{"formula": "monoclinic ZrO₂", "sg": "P2₁/c, No. 14", "case": "molybdenum replacing zirconium, net magnetization 1 μB (q = +1), 2 μB (q = 0)", "xc": "DD-r2SCAN", "remark": "such barriers missed their lab check, and real ones can be far lower", "Marcus capture barrier (electron capture at charge +1) [eV]": 1.01}